With HSE06, we obtain for MgCr2Se4 [No. 227] a calculated minimum vertical gap between the valence and conduction bands of 2.11 eV.

Calculations on RbZnScTe3 [No. 63] with HSE06 yield a calculated minimum vertical gap between the valence and conduction bands of 1.73 eV.

Calculations on MnGa4O8 [No. 12] with HSE06 yield a calculated minimum vertical gap between the valence and conduction bands of 3.54 eV.

With HSE06, we obtain for CaBeO2 [No. 152] a calculated minimum vertical gap between the valence and conduction bands of 7.07 eV.

With HSE06, we obtain for GdAgTe2 [No. 113] a calculated minimum vertical gap between the valence and conduction bands of 1.55 eV, a mass density of 7.07 g cm⁻³ and a formation energy ΔEcp relative to the most competing phases of -2 meV atom⁻¹. Experimentally, GdAgTe2 (tetragonal, GdAgTe2 type) has a density of 7.02 g/cm³ (X-ray).

With HSE06, we obtain for Al2SiO5 [No. 58] a calculated minimum vertical gap between the valence and conduction bands of 6.86 eV, a mass density of 3.15 g cm⁻³ and a formation energy ΔEcp relative to the most competing phases of -3 meV atom⁻¹. Measurements on it find a band gap of 9.2 eV (andalusite, 300 K, normal-incidence specular reflectance) and a density of 3.14 g/cm³ (andalusite, 293 K).

Calculations on Cs2ZrSe3 [Cmcm] with HSE06 yield a calculated minimum vertical gap between the valence and conduction bands of 2.14 eV.

With HSE06, we obtain for CrTi2O5 [C2/c] a calculated minimum vertical gap between the valence and conduction bands of 1.63 eV, a mass density of 4.53 g cm⁻³ and a formation energy ΔEcp relative to the most competing phases of 6 meV atom⁻¹.